Simulation summary

* CuIn₂SnBi in P3m1: OFR2 heat of formation 0.1 eV atom⁻¹
* Nb₃Rh in Fm3̄m: MS0 heat of formation -0.3 eV atom⁻¹